Computed values

r2SCAN ΔSCF on r2SCAN+rVV10 geometries gives a surface Cu atom (bonded to 8 Cu, and to C of the adsorbate; 0.1 Å above the adsorbate-free surface's top heavy atom) beside intact adsorbed pyridine on uncovered (100) face of copper (surface coverage 0.99 nm⁻²) (remark: its lab check passed, but had no case like this) a core-level Cu 2p3/2 binding energy (from the Fermi level, calibrated to one measured line) of 932.79 eV, a core-level Cu 2p3/2 binding-energy shift (relative to the substrate's own line) of -0.02 eV, an initial-state part of the Cu 2p3/2 shift (relative to the substrate's own line) of -0.15 eV and a final-state (screening) part of the Cu 2p3/2 shift (relative to the substrate's own line) of 0.13 eV.